First-principles data

crystal  symmetry  system  method  remark  result
(0001)-oriented wurtzite-phase ZnO, surface-hydroxylated to 5.6 bridging OH groups/nm²  -  surface Zn atom (bonded to 4 O; 1.2 Å below the adsorbate-free surface's top heavy atom) beside intact adsorbed iPrOH, θ = 0.92 nm⁻²  r2SCAN on r2SCAN+rVV10 geometries  the slab has an unscreened polarization field; at best metastable, as a reacted form is lower; a bond of the surface opens  ground-state q_Bader(Zn) 1.29 e; Bader charge of Zn with the core hole (hole charge included) 1.88 e
Nb2N  P-31m  Zn migration by the vacancy mechanism, on Nb's site, paired with a vacancy of Nb  r2SCAN meta-GGA  -  QTAIM charge of Zn in the ground-state configuration 0.20 e; magnetic moment of Zn in the lowest-energy state 0 μB; defect-induced volume change upon relaxation, lowest-energy state -5.2 Å^3; shortest Zn-N distance in the lowest-energy state 2.24 Å; shortest Zn-Nb distance in the lowest-energy state 2.91 Å